DFT results

Calculations on Cu4AlGa3O8 (space group No. 164) (-1.2% biaxial strain in the (0001) plane) with DFT (PBE) yield a strain normal to the (0001) plane of 0.468 %.

With DFT (PBEsol), we obtain for KNaTe (space group No. 62) (on the lattice of KNaSe) a calculated band gap of 2.67 eV.

Calculations on La2FeAlO6 (space group No. 225) with MACE-MPA-0 (machine-learned potential) yield a lowest optical phonon at the zone centre (negative if imaginary) of -189.8 cm⁻¹.

Calculations on BaSrHf2O6 (space group No. 123) (+0.8% biaxial strain in the (110) plane) with DFT (PBEsol) yield a strain normal to the (110) plane of -0.537 %.

Calculations on a nanosheet of CuSnO2 (+2.4% biaxial strain in its plane) with DFT (PBEsol) yield a calculated band gap of 0.00 eV.

With optB88-vdW, we obtain for VBrCl (space group No. 8) (+1% uniaxial strain along [100], other dimensions held) a net magnetic moment of 0.00 μB/atom.

Calculations on a sheet of BiSbTe3 (+3% biaxial strain in its plane) with HSE06@PBE (remark: doubtful) yield an electron affinity of 4.50 eV.

With hybrid DFT (HSE06), we obtain for a nanosheet of GeCrTe3 (+3.2% biaxial strain in its plane) an ionization energy of 5.64 eV.